DFT results

Ga2AlAs2Sb (P3m1), +1.5% uniaxial strain along [11-20], other dimensions held
functional: GGA-PBEsol
energy relative to the unstrained cell: 1.874 meV/atom
uniaxial stress, positive in tension: 1.654 GPa